Computed values

Calculations on the band of the C-H stretch of CH3 bonded to N (one mode per cell) at the reacting site after the step O-H* + Hf(NMe2)4 → O-Hf(NMe2)3* + HNMe2 on Si₀.₅Ge₀.₅(100) bearing OH at the Si end and H at the Ge end of each dimer, zigzagging along the dimer row (1.2 nm² cell) with DFT-PBEsol (remark: one random arrangement of the alloy; the product may have lower forms) yield an average interatomic distance in the bonds that stretch of 1.112 angstrom.
With DFT-r2SCAN, we obtain for O on As's site next to O on As's site in zinc-blende AlAs in F-43m (charge +2) a Bader effective charge of an individual Al atom at a distance of 1.2 Å from the defect center of 2.20 e, an average partial charge from Bader analysis of 4 aluminum atoms 2.7 Å away from the defect center of 2.08 e, an average partial charge from Bader analysis of 2 arsenic atoms 3.1 Å away from the defect center of -1.98 e, an average partial charge from Bader analysis of 2 arsenic atoms 3.5 Å away from the defect center of -1.95 e, an average partial charge from Bader analysis of 3 arsenic atoms 4.3 Å away from the defect center of -1.96 e and an average partial charge from Bader analysis of 2 aluminum atoms 5.0 Å away from the defect center of 1.90 e.
Calculations on an unsupported (111) nanosheet of 5 cation layers taken from the cubic P-43m polymorph of HfO₂ (with 4 H2O taken up on each face per 44 Å² cell) with LDA on r2SCAN+rVV10 geometries (remark: not checked against measurements; the film left that phase as it relaxed, and what it became depends on the search) yield a slab energy in excess of the bulk crystal and free H₂O at 0 K, divided by the total area of both surfaces of -0.877 J m-2 and an excess energy over the bulk monoclinic (P21/c) polymorph and free H₂O molecules at 0 K of -115.3 meV per cation.
With r2SCAN-D4//ωB97X-D3(BJ), we obtain for gaseous PH2(NiPr2) (name: (diisopropylamino)phosphine) (remark: not checked against measurements; the ion is at best metastable) an IE_ad of 7.15 eV.
Calculations on the V_Zr–B complex in zirconium nitride in Fm-3m, No. 225 with RPBE on rescaled r2SCAN geometries (remark: not checked against measurements) yield a common logarithm of the vacancy content per matrix atom that puts half of the B in B–vacancy complexes at 100 °C of -18.8, a common logarithm of the vacancy content per matrix atom that puts half of the B in B–vacancy complexes at 400 °C of -10.5 and a common logarithm of the vacancy content per matrix atom that puts half of the B in B–vacancy complexes at 800 °C of -6.7.
With B3LYP-D4/C-PCM, we obtain for the second transition state in the aqueous cleavage of the Si-O bond of Si(CH2CH2CF3)(OH)2-OSiH3 (a cluster model of a low-k film or a silane's monolayer) by water (helped by H3PO4) (3 further explicit waters, etchant at 1 mol/L, associative path; at this point: H transfer) a r(Si–O_leaving) of 1.805 angstrom and an absolute value of the imaginary frequency of 422 cm-1.
With DFT-r2SCAN, we obtain for a Pd_Al center in InAl₃As₄ in P-43m, No. 215 (an ordered alloy) a Q_Bader(Pd), q = +1 of -0.06 e and a Q_Bader(Pd), q = 0 of -0.06 e.
With ωB97M-V/C-PCM//B3LYP-D4, we obtain for the aqueous oxidation of the Si-H bond of SiH3-H by peracetic acid with HF (3 further explicit waters, etchant at 1 mol/L, its parts already together, one-step oxidation) (remark: this method missed its lab check) a G_rel of the reactant complex (RC) at 25 °C, with the infinitely separated reactants set to zero of 25.3 kJ mol⁻¹, a transition-state free energy at 25 °C referenced to infinitely separated reactants (Si–O and H–O bonds formed, Si–H and O–O bonds broken, 4 H transferred) of 151.1 kJ mol⁻¹ and a relative Gibbs energy of the post-reaction complex (25 °C, separated reactants as zero) of -401.5 kJ mol⁻¹.
With r2SCAN on r2SCAN+rVV10 geometries, we obtain for an O atom (in C5H7O2; bonded to C, and to Al of the surface; accepting an H bond from O; O-C 1.28 Å, O-surface Al 1.86 Å) of reacted acetylacetone (enol) (split into C5H7O2 (on Al) and H (on O)) on (1-102) face of alpha-phase Al₂O₃, hydroxylated to 4.1 terminally bound and 4.1 bridge-bonded OH per nm² (coverage 0.82 per nm²) (remark: other products may be lower) an atoms-in-molecules (AIM) charge on O in the ground state of -1.33 e, a net Bader charge of the core-ionized oxygen atom, core-hole charge included of -0.79 e and an extra electrons in the adsorbate's Bader volumes with the core hole relative to the ground state (overestimate of charge transfer) of 0.16.
With binary-encounter-Bethe (BEB) theory on G0W0 levels//ωB97X-D3(BJ), we obtain for gaseous InF(OH)2 (name: fluorodihydroxoindium) (remark: not checked against measurements) a σ_ion (total, electron impact, 100 eV) of 9.28 Å², a σ_ion (total, electron impact, 200 eV) of 8.27 Å², a σ_ion (total, electron impact, 500 eV) of 5.38 Å² and a σ_ion (total, electron impact, 1000 eV) of 3.41 Å².
Calculations on the band of the Ti-O stretch of O bonded to Mo and Ti (the lower in wavenumber of 2 such; one mode per cell) at the reacting site after the step MoO2Cl2 → MoO2Cl* + Cl* on bare TiN(100) (1.2 nm² cell) with rev-vdW-DF2 (remark: such values missed their lab check in r2SCAN+rVV10; the product may have lower forms) yield a harm. freq. of 351 cm-1.
With ωB97M-V//ωB97X-D3(BJ), we obtain for the gas-phase dissociation Co(CO)2(NO)(py)⁻ (in loosely held pieces) → Co(CO)2(py)⁻ + NO (py: pyridine) (remark: not checked against measurements; spin-contaminated; a ground state's spin is unsure) a reaction energy for dissociation at 0 K of 2.00 eV.
With HISS + one-dimensional multiphonon theory with HSE06 coupling, we obtain for a nearest-neighbor Ca_Ga–Mn_Ga pair in wurtzite gallium nitride in P6₃mc, No. 186 (net spin 4 μB at charge -1 and 5 μB at charge -2) (remark: the pair isn't bound at some charges; other routes probably dominate; such values missed their lab check badly, and real capture can be far faster) a direct non-radiative multiphonon capture cross-section for electrons at 300 K, defect initially in charge state -1 of 4.1e-20 cm².
With LDA on r2SCAN+rVV10 geometries, we obtain for a free-standing (101) film of 6 cation layers cut from anatase (I41/amd) TiO2 (2×1 cell, bare, doped with 1 Al for Ti and 1 F for O per 39 Å² cell, dopants in the outermost cation layer) (remark: the same calculation in r2SCAN+rVV10 missed its lab check) an E_seg (referenced to the film center, negative if favorable) of -0.236 eV per Al.
Calculations on InGaZnO4 (R3m) with Tl on 25% of the Zn sites (3.1×10²¹ cm⁻³) (crystal with Ga and Zn in separate layers, periodic array of neutral dopants, at the undoped r2SCAN lattice, no spin-orbit coupling) with DFT-r2SCAN (remark: not checked against measurements; its carriers are neither clearly free nor bound) yield a mean energy of the Tl s level in the conduction band (above the valence band edge) of 2.95 eV, a bottom of the Tl s level in the conduction band (above the valence band edge) of 2.36 eV, a top of the Tl s level in the conduction band (above the valence band edge) of 3.20 eV, a filling of the Tl s level in the conduction band of 34 % and a share on Tl of the Tl s level in the conduction band of 34 %.
With r2SCAN on PBEsol geometries, we obtain for random substitution of silicon by indium in titanium disilicide in Fddd, No. 70 (2.9 per 100 lattice sites, or 4% of the Si sites) a Fermi-level DOS per atom of 0.37 states/(eV atom).
Calculations on P on S's site in zinc-blende ZnS in F-43m (net spin 0 μB at charge +3 and 1 μB at charge +2) with DFT-HSE06 (remark: it has rearranged away from the named sites; one charge is never the lowest (negative U); such energies were too low in their lab check) yield a vertical emission energy for radiative capture of an electron by the defect in charge state +3 of 1.01 eV and a vertical photoionization energy for hole emission from charge state +3 of 2.36 eV.
Calculations on a Ca_Al center in Al₄Sb₃As in P-43m, No. 215 (an ordered alloy) with DD-RSH-CAM (remark: this method missed its lab check) yield a highest thermodynamically stable charge state of 0.00 e and a lowest stable charge state of -1 e.
With RPBE//rev-vdW-DF2, we obtain for Al(CH3CH(CH2)CH3)3 adsorbed on Al-terminated RuAl(100) precovered with 1.2 chd per nm² (1.61 nm² cell, chd: 1,3-cyclohexadiene) (remark: the same calculation in rev-vdW-DF2 missed its lab check on clean surfaces; it binds differently on the clean surface) an E_ads − E_ads(clean surface), positive if weaker of 0.41 eV.
Calculations on an antiparallel bilayer of GaSe-type AlSe on GaSe midway between AbbA BaaB and AbbA CbbC stacking (sites lettered from the bottom, anions in capitals, strained to a common lattice) with optB86b-vdW (remark: not checked against measurements) yield an electrostatic potential of the top vacuum region relative to the bottom one of 35.6 mV.
With RPBE//r2SCAN+rVV10, we obtain for the reaction H(surface) + HCl(g) → Cl(surface) + H2(g) on partially Cl-substituted Ge(110):H (one H per top Ge atom, 6.6 H nm⁻² exchanged for Cl) (1.36 nm² cell) (remark: r2SCAN+rVV10 missed its lab check on metals) a mean differential reaction energy over the range from zero to this coverage of -0.29 eV and a mean reaction energy between 4.4 nm⁻² and this coverage of -0.05 eV.
With r2SCAN+rVV10, we obtain for single V atom on Se-deficient freestanding monolayer GaSe, one Se atom removed from the top surface (where it lands from above) (remark: this method missed its lab check) a signed height from the midplane of the layer, positive above of 2.71 angstrom.
With PBEsol on rescaled r2SCAN geometries, we obtain for a freestanding 0.68-nm-thick (112)-oriented thin film of niobium arsenide in I4₁md, No. 109 (6 atomic layers, unlike faces with the top one Nb-terminated, with 3.2 H atoms/nm² adsorbed in an ordered layer on the top face, 300 K, current along [11-1]) (remark: not checked against measurements; functionals differ widely on its moments) a ballistic conductance per unit width of 3.04 G₀/nm, a ballistic conductance per unit area of 0.350 ×10¹⁵ S/m², a ballistic conductance per unit area relative to bulk of 10.7, a conductivity normalised by its bulk value at the same constant τ of 5.26, a percentage of ballistic conductance carried by majority-spin electrons of 52 % and a ballistic conductance ratio G/G_clean (same crystallographic direction) of 0.834.
With DFT-HSE06, we obtain for a Co-on-Dy substitution in cubic Dy₂O₃ in Ia3̄, no. 206 (on the 8a site with 6 O neighbours at a mean 2.28 Å, with the pure elements as reservoirs) (remark: a hybrid suits this metal reservoir poorly; the guest's 4f shell is frozen; not checked against measurements) a formation energy E_f of the defect with charge -2 for a Fermi level at the top of the valence band of 14.34 eV.
Calculations on V_Si near the SiO₂/Si₀.₅Ge₀.₅(001) interface (Si₀.₅Ge₀.₅ pseudomorphic to Si) (7.9 Å into the Si0.5Ge0.5 from interface 1, at a site bonded to 2 Ge + 2 Si) with DFT-r2SCAN (remark: one site in one model; the same calculation in HSE06 missed its lab check) yield a 0/-1 CTL relative to the Si₀.₅Ge₀.₅ VBM of 0.03 eV and a -1/-2 CTL relative to the Si₀.₅Ge₀.₅ VBM of 0.33 eV.
Calculations on a Pb_Bi center in rhombohedral bismuth telluride (with the pure elements as reservoirs) with DFT-HSE06 (remark: not checked against measurements) yield a defect formation energy E^f for a mid-gap Fermi level of -0.18 eV, a stable charge state q at midgap EF of -1 e and a formation energy E_f of the defect with charge -1 for a Fermi level at the top of the valence band of 0.25 eV.
Calculations on a shorted capacitor of polar (Pca21) Hf0.5Zr0.5O2 (001) between Mo(110) electrodes (8 cation planes thick, ordered alloy, bcc Mo strained to fit the film, abrupt single-domain model, polarization counted from cubic fluorite, with 1/2 F added for each outermost cation at its top interface, at the bottom electrode) with r2SCAN+rVV10 (remark: this method missed its lab check; includes any change in the interface's bonding) yield a ΔφBn on switching P from pointing toward the electrode to pointing away from it of 0.01 eV and a λ_eff of 0.001 angstrom.
Calculations on the reaction Ge-O + HCl → Ge-Cl + H-O of one molecule with one Ge-O bond in GeO₂ glass (at one 1.75 Å bond picked as typical, with the attacked Ge bonded to 4 O, and the leaving O to 2 Ge at an angle of 126° to the bond) with r2SCAN on r2SCAN+rVV10 geometries (remark: barely checked against measurements; a learned potential made the glass; probably about 0.2 eV too low, to judge by coupled cluster on molecules; the highest of 2 saddles) yield a barrier height ΔE‡ relative to the infinitely separated molecule and glass of 0.88 eV and a barrier height from the molecule's lowest-energy configuration adjacent to the bond of 1.00 eV.
Calculations on the reaction Sc(C2H5)3* → Sc vacancy + Sc(C2H5)3(g) at a top Sc atom (originally bonded to 5 F) on ScF₃(100) at its fivefold site (1.62 nm² cell) with RPBE//r2SCAN+rVV10 (remark: not checked against measurements; includes a rearrangement of the surface; the vacancy's form may be peculiar to r2SCAN+rVV10) yield an etch product desorption energy of 2.42 eV.
With r2SCAN on r2SCAN+rVV10 geometries, we obtain for a polar o-phase (Pca21) Hf₀.₅Zr₀.₅O₂ (011) film with 16 layers of metal ions and vacuum on both sides (polar axis c, Hf and Zr in alternate planes, bare) (remark: not checked against measurements) an energy of the uncleaved crystal above the bulk monoclinic phase (space group P21/c) of 54.6 meV per cation.
Calculations on Co on Al's site in wurtzite AlN in P63mc (charge +1, 5 unpaired electrons, no free-carrier scattering, 1e20 defects/cm³, averaged over directions) with PBEsol (partly with r2SCAN force constants) + T-matrix and Boltzmann transport (remark: the same calculation in r2SCAN missed its lab check on dopants that give free carriers; the defect's scattering is probably a little low; leaves out scattering by the defect's spin or reorientation) yield a relative lowering of the 300 K lattice thermal conductivity of 46 % and an excess thermal resistivity at 300 K of 2.7 m K/kW.
With DFT-HSE06, we obtain for F_i in a-In-Ga-O (In:Ga = 1:2) (at a site where it rests at charge -1 as a fluoride ion, with F bonded to Ga at 1.98 Å, In at 2.17 Å, In at 2.29 Å, Fermi level at the conduction band minimum, against ½F2) (remark: a learned potential made the glass; not checked against measurements; one site in one model; includes a lasting rearrangement of the glass) a defect formation energy, q = -1 of -3.00 eV.